DFT results

[r2SCAN] cubic Y₂O₃ (Ia3̄), complex formed by an Al-on-Y substitution and a N-on-O substitution, charge +3, C1 symmetry, local vibrational mode: the 6th highest of 6 (remark: may lie within the host's longitudinal optical band): share of the mode's kinetic energy (on the defect's N) = 0.31, share of the mode's kinetic energy (on an O 1.51 Å from the defect's N) = 0.13, share of the mode's kinetic energy (on an O 1.48 Å from the defect's N) = 0.12, share of the mode's kinetic energy (on an O 1.78 Å from the defect's Al) = 0.09, share of the mode's kinetic energy (on the defect's Al) = 0.08, share of the mode's kinetic energy (on an O 1.76 Å from the defect's Al) = 0.03
[HSE06] interstitial O in a stack of amorphous Al2O3 between Ru(0001) electrodes, 3.6 Å from the electrode's outer plane at interface 1, in the amorphous Al2O3, 10.5×10¹³ per cm² (remark: one site in one model; the defect moves or rebonds away from this site; run without spin): number of Bader electrons that the electrode gains from the defect = -1.02, length of the O atom's shortest bond, to Al = 1.760 Å, Bader charge of the O atom = -1.73 e
[r2SCAN molecular dynamics] initially clean Al(111) with 4.8 Br atoms added per nm², recoil ejection of Br from the surface, Br recoil perpendicular to and away from the surface, outermost site, 1 Br–Al surface bond, cell area 0.83 nm², 0 K (remark: this method missed its lab check on differences between elements' cohesive energies; from the kinematics of one elastic head-on hit from behind, so not a sputtering threshold): minimum He ion energy to give the threshold recoil = 21.2 eV, minimum Ne ion energy to give the threshold recoil = 5.98 eV, minimum Ar ion energy to give the threshold recoil = 4.33 eV, minimum Kr ion energy to give the threshold recoil = 3.85 eV, minimum Xe ion energy to give the threshold recoil = 4.09 eV, minimum electron energy to give the threshold recoil = 125 keV
[RPBE//rev-vdW-DF2] Al(CH₃)₃ adsorbed at Ru(0001) with 3.1 nm⁻² of pre-adsorbed Me-amd, 1.59 nm² cell, Me-amd: N,N'-dimethylacetamidinate (remark: the same calculation in rev-vdW-DF2 missed its lab check on clean surfaces; a pose with a barely broken bond is lower; an adsorbed state may be short-lived; it may split as it lands; the clean surface's cell may differ in width; it binds differently on the clean surface): change in adsorption energy from the clean surface (positive if weaker) = 0.62 eV